## B2 Ir1 La1 Ru1 (space group I-4m2)
DFT-HSE06 results
density of electronic states g(E) within roughly 0.2 eV on either side of the Fermi level: 0.157 states/eV per atom
Hill shear modulus: 80.77 GPa
Hill Young's modulus E_H: 201.7 GPa
second-order elastic constant C11: 352.6 GPa
second-order elastic constant C12: 95.11 GPa
second-order elastic constant C13: 46.73 GPa